DFT results

At the r2SCAN+rVV10 level, Cs2CuAmCl6 [Fm-3m] shows a magnetic moment at the Cu site of -0.21 μ_B and a magnetic moment at the Am site of 5.94 μ_B.
According to r2SCAN, LaRh2Zn4 [P42/mnm] has an interband ε2 at 3 eV of 13 and an interband ε2 at 5 eV of 7.4.
At the r2SCAN level, YMnNiSi2 [I-4m2] shows an average partial charge on yttrium by Bader partitioning of 1.70 e, an average partial charge on manganese by Bader partitioning of 0.36 e, an average partial charge on nickel by Bader partitioning of -0.51 e and an average partial charge on silicon by Bader partitioning of -0.78 e.
According to r2SCAN, BaCaBiSbO6 [P222] has a Ba 5p orbital occupancy per atom of 5.9, a centroid of the occupied Ba 5p PDOS (E_VBM = 0) of -11.45 eV, a Bi 6s orbital occupancy per atom of 1.7, a centroid of the occupied Bi 6s PDOS (E_VBM = 0) of -8.17 eV, a Bi 6p orbital occupancy per atom of 1.3 and a centroid of the occupied Bi 6p PDOS (E_VBM = 0) of -4.40 eV.
According to r2SCAN, YCoSi2 [Cmcm] has a perceptual lightness L* of 69, a CIELAB a* (+ red, − green) of 1, a CIELAB b* (+ yellow, − blue) of -1 and a CIELAB chroma of 1.
According to r2SCAN, RaMgPH [P3m1] has a mean Bader basin volume V_Bader of Ra of 30.9 Å3, a mean Bader basin volume V_Bader of Mg of 7.0 Å3, a mean Bader basin volume V_Bader of P of 42.4 Å3 and a mean Bader basin volume V_Bader of H of 11.4 Å3.
According to r2SCAN, YScW2C3 [Cm] has an elastic constant C44 of 118 GPa, an elastic constant C55 of 134 GPa, an elastic constant C66 of 125 GPa, an elastic constant C15 of 47.4 GPa, an elastic constant C25 of 9.2 GPa and an elastic constant C35 of 69.7 GPa.
According to r2SCAN+rVV10, Pb3O2I2 [Pnma] has an elastic constant C44 of 14.3 GPa, an elastic constant C55 of 8.5 GPa and an elastic constant C66 of 5.8 GPa.